First-principles data

CoAl (No. 221), in compression along [110], other stresses relaxed by r²SCAN -> Young's modulus E in the linear elastic regime 355 GPa
Pt$_2$Si (No. 139), in tension along [001], other stresses relaxed by r²SCAN -> Young's modulus E in the linear elastic regime 168 GPa